compound; space group; measured; functional; remark; result
Mg2TiIr5Si2; P4/mbm; -; r2SCAN meta-GGA; -; "ε_2^inter(3 eV) 18; ε_2^inter(5 eV) 8.6"
FeCrO2Br2; Pmm2, no. 25; -; r²SCAN+U+rVV10; -; cell volume per atom 18 Å^3/atom
ZrV4B2; Cmmm, no. 65; -; r2SCAN meta-GGA; -; "ε_2^inter(3 eV) 21; ε_2^inter(5 eV) 10"
K3PrY2Te6; C2/m, no. 12; -; r²SCAN+rVV10; -; "effective hole mass parallel to a 0.40 m₀; hole effective mass along [010] 0.40 m₀; effective hole mass along the ab-plane normal 2.2 m₀"
Na2GeO3; Cmc21, no. 36; refractive index 1.59 (orthorhombic, at 589 nm); r²SCAN shifted to the HSE06 gap; -; "n(0) 1.60; high-frequency dielectric constant ε_∞ 2.55; n(589 nm) 1.62; birefringence Δn at long wavelengths 0.039; birefringence (λ = 589 nm) 0.040; ν_d 43"
La6AgIn5; Cmmm, no. 65; -; r2SCAN meta-GGA; -; "ε_1 at 633 nm -1.6; Im(ε) at 633 nm 19"
ErMn2O5; Pbam, no. 55; -; r²SCAN+U; -; "C44 103 GPa; C55 91.3 GPa; C66 83.7 GPa"
Fe3Cl8; C2/m, no. 12; -; r²SCAN+U+rVV10 shifted to the HSE06 gap; -; "refractive index for 589 nm light polarised parallel to the b-axis 1.90; 589 nm refractive index for polarization 27° off the c-axis 2.08; refractive index for 589 nm light polarised at an angle of 24° to the a-axis 2.20"
NaV2O4; C2/c; -; r²SCAN+U; -; "C44 111 GPa; C55 31.3 GPa; C66 12.9 GPa; C15 -9.2 GPa; C25 -15.8 GPa; C35 -62.7 GPa"
Ba3(PSe4)(PO4); P-1; -; r²SCAN + SOC; -; "valence-band spin splitting 0.00 meV; valence-band spin-splitting constant 0.00 eV Å; magnitude of the conduction-band spin splitting 0.00 meV; conduction-band spin-splitting coefficient α 0.00 eV Å"
Sc3Mg2In3; Immm, no. 71; -; r2SCAN meta-GGA; -; "EFG tensor eigenvalue V_zz for Mg -0.30 ×10²¹ V/m²; asymmetry parameter of the electric field gradient at Mg 0.41; absolute value of the nuclear quadrupole coupling constant of magnesium 1.43 MHz; Mg NQR frequency ν_NQR (highest line) 0.417 MHz"
Sr2Pd5Ga3; Ibam, no. 72; -; r2SCAN meta-GGA; -; D(E_F) 0.40 per eV per atom
HfZr2O; Pnna; -; r2SCAN meta-GGA; -; "hafnium 5d occupation number per atom 2.8; centre of gravity of the occupied Hf 5d states with respect to the Fermi energy -1.82 eV; zirconium 4d occupation number per atom 2.9; centre of gravity of the occupied Zr 4d states with respect to the Fermi energy -1.71 eV; oxygen 2p occupation number per atom 4.8; centre of gravity of the occupied O 2p states with respect to the Fermi energy -7.23 eV"
Mg3CrH7; Cmcm, no. 63; -; r2SCAN meta-GGA; -; "plasma frequency ω_p 0.64 eV; root-mean-square Fermi velocity 1.77 ×10⁵ m/s; figure of merit ρ_0λ 221 ×10⁻¹⁶ Ω m²; ħω_p,min 0.39 eV; ħω_p (max) 0.74 eV; resistivity × MFP along the best axis 170 ×10⁻¹⁶ Ω m²"
La11Pd4Zn9; Cmmm, no. 65; -; r2SCAN meta-GGA; -; cell volume per atom 25 Å^3/atom
Ti5Sb; Cmmm; -; r2SCAN meta-GGA; metallic, and in good metals electrons carry most of the heat; "Pugh ratio (K/G) 2.17; speed of sound (longitudinal) 5.63 km/s; transverse sound velocity 3.01 km/s; mean sound velocity v_m 3.36 km/s; Debye temperature 383 K; κ_min 0.95 W/m-K"
BaY2O4; Pnma, no. 62; -; r2SCAN meta-GGA; -; E_g (r2SCAN, no SOC) 3.86 eV
BaYCuTe3; P21/m; -; r²SCAN+rVV10; -; "barium 5p occupation number per atom 6.0; Ba 5p-band center vs. VBM (occupied states) -13.76 eV; yttrium 4d occupation number per atom 1.9; copper 3d occupation number per atom 9.9; Cu 3d-band center vs. VBM (occupied states) -2.16 eV; tellurium 5s occupation number per atom 1.8"
In2Se; P-3m1, no. 164; -; r²SCAN+rVV10; -; "ε_2^inter(0.5 eV) 16; ε_2^inter(0.75 eV) 14; ε_2^inter(1 eV) 15; ε_2^inter(1.25 eV) 15; ε_2^inter(1.5 eV) 15; ε_2^inter(2 eV) 27"
SrSn3Se4; Cmmm, no. 65; -; r²SCAN+rVV10; -; theoretical band gap 0.0 eV
Na2ZnSn2S6; Fdd2, no. 43; -; r²SCAN+rVV10; -; K_0 28 GPa
YBiO2F2; P-4m2, no. 115; -; r2SCAN meta-GGA; -; m_e* 0.45 m₀
Y2ZrRh2; Immm, no. 71; -; r2SCAN meta-GGA; -; "absorption cross section per unit volume of a small sphere in water from 400 to 700 nm 15 μm²/μm³; absorption cross section per unit volume of a small sphere in water from 700 to 1350 nm 5.1 μm²/μm³"
Li2UBr6; C2/m; -; r²SCAN+U shifted to the HSE06 gap; -; "E_onset (direct absorption, α = 1/μm) 3.14 eV; theoretical onset–gap separation (E_onset − E_gap) 0.20 eV; E_onset (direct absorption, α = 10/μm) 4.67 eV; α at 589 nm (direct transitions only) 0.00 per μm; ideal solar cell efficiency η (thickness L = 0.5 μm, direct absorption) 1.8 %"